Simulation summary

With PET-OMat-S (machine-learned potential), we obtain for BiMg6NSb (space group F-43m) (+3% biaxial strain in the (001) plane, other dimensions held) an energy relative to the unstrained cell of 10.67 meV/atom and a mean in-plane stress, positive in tension of 2.622 GPa.
With GGA-PBEsol, we obtain for Al2OTe2 (space group Imm2) a hole mass (harmonic mean over directions) of 1.133 m_e, a shear modulus (Hill average) of 13.64 GPa, a Young's modulus (Hill average) of 32.04 GPa, a Poisson's ratio (Hill average) of 0.174 and a longitudinal speed of sound in a polycrystal of 2.970 km/s.
Calculations on CaFeN3 (space group Cmcm) with PET-OMat-S (machine-learned potential) yield a shear modulus (Hill average) of 24.60 GPa, a Young's modulus (Hill average) of 68.11 GPa, a Poisson's ratio (Hill average) of 0.385, a longitudinal speed of sound in a polycrystal of 5.979 km/s, a transverse speed of sound in a polycrystal of 2.591 km/s and an elastic Debye temperature of 375.4 K.
Calculations on BrInSe (space group P21/m) with r2SCAN+D3(BJ) yield a shortest distance from In to another atom of 2.651 Å.
With OFR2, we obtain for AsSY3 (space group P21/m) a density of states within about 0.2 eV of the Fermi level of 0.669 states/eV per atom.
With mBJ, we obtain for coesite (SiO2) (space group C2/c) a hole mass (harmonic mean over directions) of 4.015 m_e.
With HSE, we obtain for CHf4O (space group Cmmm) a density of states within about 0.4 eV of the Fermi level of 0.331 states/eV per atom.
With HSE, we obtain for Ca4GeTe2S3 (space group C2) (-1.6% uniaxial strain along [100]) a calculated smallest direct gap of 2.631 eV, an energy relative to the unstrained cell of 1.785 meV/atom and a uniaxial stress, positive in tension of -1.282 GPa.